Task: estimate the HSE06 on r2SCAN+rVV10 geometries result for an isolated slab with 6 metal-atom layers built from bulk ferroelectric Pca21 Hf0.5Zr0.5O2 in the (001) orientation (polar c axis, alternating Hf and Zr planes, 1×2 supercell, 3 OH⁻ adsorbed on the positive surface and 3 H⁺ on the negative surface per 53 Å² cell) (remark: not checked against measurements; sensitive to the arrangement of H; the k-mesh can miss a band edge).
Answer: ionization potential (IP) on the positive-polarization side 7.92 eV, IP on the negative side of the polarization 7.20 eV, EA of the positively polarized surface 2.46 eV, electron affinity χ of the negatively poled surface 1.74 eV and calculated energy gap (counting any surface states) 5.5 eV

Q: What does HSE06 on r2SCAN+rVV10 geometries give for a vacuum-separated ZrO2 (101) slab containing 4 cation planes and constructed from the tetragonal structure (space group P42/nmc) (indices based on a 3.6 × 3.6 × 5.2 Å unit cell, bare surfaces) (remark: this method missed its lab check; the k-mesh can miss a band edge)?
A: The ionisation energy I from bulk E_v (mean of top and bottom faces) is 8.27 eV.

Task: estimate the one-shot HSE06 on r2SCAN+rVV10 orbitals and geometries result for an isolated slab with 5 metal-atom layers built from bulk ferroelectric Pca21 HfO2 in the (111) orientation (polar axis along c, 1×2 cell, F⁻ adsorption on the positive face and F-for-O substitution on the negative face, 1 of each per 90 Å² cell) (remark: not checked against measurements; the k-mesh can miss a band edge).
Answer: ionization potential (IP) on the positive-polarization side 7.17 eV, IP on the negative side of the polarization 7.87 eV, EA of the positively polarized surface 2.08 eV, electron affinity χ of the negatively poled surface 2.79 eV and calculated energy gap (counting any surface states) 5.1 eV